We ran r²SCAN on Y6TeO12 (R-3) and found that its mean atoms-in-molecules (AIM) charge on Y is 2.24 e, its mean atoms-in-molecules (AIM) charge on Te is 3.40 e and its mean atoms-in-molecules (AIM) charge on O is -1.40 e. We ran r²SCAN on BrCaNYb (R3m) and found that its mean atoms-in-molecules (AIM) charge on Ca is 1.42 e, its mean atoms-in-molecules (AIM) charge on Yb is 1.46 e, its mean atoms-in-molecules (AIM) charge on N is -2.01 e and its mean atoms-in-molecules (AIM) charge on Br is -0.86 e. When CaAgSb (P63/mmc) is calculated with r2SCAN+rVV10, the mean atoms-in-molecules (AIM) charge on Ca is 1.44 e, the mean atoms-in-molecules (AIM) charge on Ag is -0.40 e and the mean atoms-in-molecules (AIM) charge on Sb is -1.04 e. When Al3MnV12 (Pmmm) is calculated with r²SCAN, the mean atoms-in-molecules (AIM) charge on V is 0.20 e, the mean atoms-in-molecules (AIM) charge on Mn is -1.08 e and the mean atoms-in-molecules (AIM) charge on Al is -0.43 e. When ZrTi2Ni9 (R-3m) is calculated with r²SCAN, the mean atoms-in-molecules (AIM) charge on Zr is 1.56 e, the mean atoms-in-molecules (AIM) charge on Ti is 1.48 e and the mean atoms-in-molecules (AIM) charge on Ni is -0.50 e. We ran r²SCAN on pyrite platinum pernitride and found that its mean atoms-in-molecules (AIM) charge on Pt is 1.21 e and its mean atoms-in-molecules (AIM) charge on N is -0.61 e. When NbVO4 (C2221) is calculated with r2SCAN+U, the mean atoms-in-molecules (AIM) charge on Nb is 2.90 e, the mean atoms-in-molecules (AIM) charge on V is 1.97 e and the mean atoms-in-molecules (AIM) charge on O is -1.22 e. When IrV5 (Cmmm) is calculated with r²SCAN, the mean atoms-in-molecules (AIM) charge on V is 0.39 e and the mean atoms-in-molecules (AIM) charge on Ir is -1.93 e. We ran r²SCAN on Co2Ga2Zn (P4/mbm) and found that its mean atoms-in-molecules (AIM) charge on Co is -0.33 e, its mean atoms-in-molecules (AIM) charge on Zn is 0.21 e and its mean atoms-in-molecules (AIM) charge on Ga is 0.22 e. When Th6C3N2H (C2/m) is calculated with r²SCAN, the mean atoms-in-molecules (AIM) charge on Th is 1.83 e, the mean atoms-in-molecules (AIM) charge on C is -2.14 e, the mean atoms-in-molecules (AIM) charge on N is -1.91 e and the mean atoms-in-molecules (AIM) charge on H is -0.75 e. When LaRh2AsP (P4/nmm) is calculated with r²SCAN, the mean atoms-in-molecules (AIM) charge on La is 1.59 e, the mean atoms-in-molecules (AIM) charge on Rh is -0.43 e, the mean atoms-in-molecules (AIM) charge on As is -0.22 e and the mean atoms-in-molecules (AIM) charge on P is -0.51 e. We ran r²SCAN on In4Pd3Ru (P4/mmm) and found that its mean atoms-in-molecules (AIM) charge on Ru is -0.64 e, its mean atoms-in-molecules (AIM) charge on Pd is -0.61 e and its mean atoms-in-molecules (AIM) charge on In is 0.61 e.